Calculated properties

optB86b-vdW predicts that an ultrathin sheet of InGa2Al3Te6 (remark: doubtful: it includes the strain energy of another functional's geometry) has a mixing energy relative to isostructural GaAlTe2 and InAlTe2 sheets of 0.123 meV atom⁻¹.